Computed values

At the PBEsol level, a Cl atom occupying a C lattice site (Cl_C) in V2GaC (space group P63/mmc) (1/8 substitution) shows a DOS within ~0.4 eV of E_F of 0.606 states/eV per atom. At the r2SCAN level, a neutral Co vacancy in a sheet of CoTeMoO6 (36-atom cell) (remark: not the ground state) shows a height difference Δz between the highest and lowest atoms of 7.546 Å, a mean outward NN displacement Δr around the defect of 0.138 Å and a maximum host-atom displacement of 0.290 Å. According to r2SCAN, a neutral vacant W site (VW) in TaWS2Se2 (space group R3m) (24-atom simulation cell) has a DOS within ~0.4 eV of E_F of 0.593 states/eV per atom. At the LDA level, the (11-20) surface of CaHgBr2 (space group R-3m) (4.1 Å film) shows a specific surface energy of 0.3 J/m^2. According to PBEsol, a neutral vacant N site (VN) (next to 3 Hf and 3 Y) in Y2Hf2N3 (space group C2/m) (35-atom supercell, referenced to the pure elements) has a ΔE_f of 4.5 eV. According to PBEsol, Ba2Ge2AsP3 (space group C2) (remark: doubtful: the gap is so narrow that the bands may be inverted) has an electron band mass of 0.32 m₀. At the r2SCAN level, a Zr atom occupying a Hf lattice site (ZrHf) in ScHfRuCo (space group P4mm) (1/8 substitution) shows a substitution energy E_sub of 0.2 eV. At the HSE06 level, Fe6In2SnPb3 (space group Imm2) (remark: not the ground state) shows a net magnetization of 1.4 μB/atom. According to HSE06, the (100) CaCo4As2 surface (space group P42/mnm) (thickness t = 14.4 Å) has a work function of 4.6 eV. At the PBEsol level, the (100) surface of Ba2SrGe6 (space group Immm) (4.7 Å film) shows a specific surface energy of 0.6 J/m^2. At the PBEsol level, Rh7Al3 (space group C2/m) shows a V/N of 14 Å³/atom. At the AM05 level, an Al atom occupying a Si lattice site (AlSi) (site 1 of 2) in CaLaAgSi3 (space group Fmmm) (1/12 substitution) shows a DOS within ~0.4 eV of E_F of 0.365 states/eV per atom.